compound  space group  experiment  theory  remark  result
1T-VSe2  P-3m1  -  r2SCAN+D4  -  formation enthalpy -0.85 eV/atom
NiIrO4  Cmmm  -  DFT (r2SCAN)  -  average volume per atom 10.2 Å3/atom
Ca$_{3}$LaNi$_{2}$Co$_{2}$N$_{4}$  P$\bar{4}$, no. 81  -  DFT (r2SCAN)  -  crystal density 5.00 g/cm3; energy relative to competing phases 34 meV/atom; cohesive energy E$_{c}$ 4.79 eV/atom; N(E$_{F}$) 0.37 per eV per atom
YHfSnN3  C2/m  -  r2SCAN+rVV10  -  crystal density 8.16 g/cm3; energy relative to competing phases 56 meV/atom; cohesive energy E$_{c}$ 6.21 eV/atom; N(E$_{F}$) 0.04 per eV per atom
hexagonal lanthanum(III) oxide  P$\bar{3}$m1, no. 164  -  derived from the RPA on formation and cohesion (on r2SCAN's orbitals)  -  random-phase approximation (RPA) formation energy E$_{f}$ normalized per O atom -6.00 eV
Sc5PdH4  P4/mmm  -  DFT (r2SCAN)  the magnetic order is undecided  net spin moment 0.20 μB/atom
RhNbF8  P-1  -  r2SCAN+rVV10  -  formation enthalpy -2.73 eV/atom
Co$_{2}$Rh$_{3}$Ge$_{3}$  Pbam, no. 55  -  DFT (r2SCAN)  -  largest atomic magnetic moment 1.25 Bohr magnetons; J$_{s}$ 0.00 T; magnitude of the spin polarisation of the Fermi-level density of states 0.00 %; lowest energy among non-FM spin configurations, referenced to FM -64 meV per magnetic atom
NaAlSi5  Cmc21  -  LAK  -  net spin moment 0.00 μB/atom
MoSeF$_{7}$  P1, no. 1  -  r2SCAN+U+rVV10  -  crystal density 3.91 g/cm3; energy relative to competing phases 10 meV/atom
Ti$_{3}$V$_{2}$MoB$_{12}$  P6/mmm, no. 191  -  DFT (r2SCAN)  -  crystal density 5.25 g/cm3; energy relative to competing phases 27 meV/atom; cohesive energy E$_{c}$ 6.60 eV/atom; N(E$_{F}$) 0.31 per eV per atom
AlPO4  P21  AlPO4 (phase not stated): formation enthalpy = -1733.8 kJ/mol (single crystal, 298 K)  DFT (r2SCAN)  -  formation enthalpy -2.62 eV/atom
Ti2Ru2Si  P3m1  -  DFT (r2SCAN)  -  average volume per atom 13.9 Å3/atom
Nd$_{2}$EuVSe$_{6}$  P2$_{1}$2$_{1}$2, no. 18  -  DFT (r2SCAN)  -  formation enthalpy -1.82 eV/atom
ScZrVFe3  P63mc  -  DFT (r2SCAN)  -  formation enthalpy -0.14 eV/atom
Ta$_{2}$Ni$_{8}$Cu$_{2}$Zn$_{5}$Al$_{3}$  R$\bar{3}$m, no. 166  -  DFT (r2SCAN)  -  computed energy band gap 0.00 eV